Calculated properties

Q: What does r²SCAN+rVV10 shifted to the HSE06 gap give for CsGeAsCl6 (space group P312)?
A: The refractive index perpendicular to the c axis at 589 nm is 2.04 and the refractive index nc at 589 nm is 2.00.